DFT results

Q: What does r²SCAN with spin–orbit coupling + Boltzmann transport with a constant mean free path give for the lanthanum aluminum germanide LaAl2Ge2 (P-3m1) (r2SCAN structure) (remark: the same calculation in r2SCAN missed its lab check; so anisotropic that a polycrystal's value can lie far from the mean)?
A: The apparent carrier density from the size of the mean Hall coefficient at 295 K is 1.09 ×10²² cm⁻³ and the Hall mobility at 295 K per nm of mean free path is 3.11 cm²/(V s).

Q: What does HSE06 on r²SCAN geometries give for a single interstitial Sn atom in a-Al2O3 (charge +4, Fermi level at mid-gap, mean over cells' lowest sites) (remark: not checked against measurements; a learned potential made the glass)?
A: The solution energy (against a free Sn atom) is 0.28 eV.

Q: What does RPBE//rev-vdW-DF2 give for the dissociation of adsorbed CH3CH(CH3)CH(CH3)CH3 into adsorbed CH3CH(CH3)C(CH3)CH3 and H on Ru(10-11)?
A: The energy of the transition state relative to the gas-phase reactant is 1.43 eV.

Q: What does PBEsol on HSE06 geometries give for O at an interstitial site (O_i) in gallium nitride GaN (charge -1, spin 1/2, about Cs symmetry, nucleus: N with 4 Ga at 1.83 to 2.27 Å and 1 O at 2.10 Å, with the most spin) (remark: this charge is never the stable one)?
A: The isotropic ¹⁴N hyperfine coupling a is 20.5 MHz, the axial ¹⁴N hyperfine coupling b (A∥ = a + 2b) is 27.9 MHz, the quadrupole coupling eQVzz/h of ¹⁴N is 2.61 MHz and the net spin on the atom (in its Voronoi cell) is 0.535 electrons.